{"formula": "CoCu2F6", "sg": "C2/m", "xc": "r²SCAN+U shifted to the HSE06 gap", "optical absorption edge at 1 μm⁻¹ (direct transitions only) [eV]": 4.25, "calculated absorption onset energy minus bandgap [eV]": 0.04, "optical absorption edge at 10 μm⁻¹ (direct transitions only) [eV]": 4.72, "coefficient of direct absorption for 589 nm light [per μm]": 0.00, "theoretical maximum power conversion efficiency of a 0.5 μm thick solar cell from direct absorption [%]": 0.0}
{"formula": "FeGe3La", "sg": "I4mm", "xc": "r²SCAN", "elastic modulus c11 [GPa]": 162, "elastic modulus c12 [GPa]": 41.8, "elastic modulus c13 [GPa]": 52.0, "elastic modulus c33 [GPa]": 147, "elastic modulus c44 [GPa]": 45.9, "elastic modulus c66 [GPa]": 59.7}
{"formula": "Rh3TiZn2", "sg": "P4/mmm", "xc": "r²SCAN", "average QTAIM charge of Ti [e]": 1.55, "average QTAIM charge of Rh [e]": -0.79, "average QTAIM charge of Zn [e]": 0.41}
{"formula": "Au2Bi2Rb3Tl", "sg": "Pm", "xc": "HSE", "calculated smallest direct gap [eV]": 1.07, "calculated Eg (with SOC) [eV]": 0.10, "calculated min. direct gap (incl. SOC) [eV]": 0.84}